At the PBEsol level, C1 Ga2 S1 [R3m, no. 160] (under uniaxial strain of +2% in the [0001] direction, other dimensions fixed) shows a σ (uniaxial, tension positive) of 2.591 GPa.
According to PBEsol, C1 N1 Zr2 [P4/mmm, no. 123] (+3% biaxial strain in (100), no Poisson relaxation) has an avg. NN distance rNN of 2.340 Å, a shortest center-to-vertex distance in the C coordination polyhedron of 2.340 Å and a d_max from C to its first coordination shell of 2.375 Å.
According to PET-OMat-S (machine-learned potential), IrNi3Si4 [Cc] (+0.8% uniaxial strain along [001]) has a volume per atom of 12.8 Å³/atom.
At the HSE03 level, hafnium zirconate (HfZrO4) [Pc, no. 7] (pressure: 2.5 GPa) shows a theoretical Eg^dir of 5.262 eV.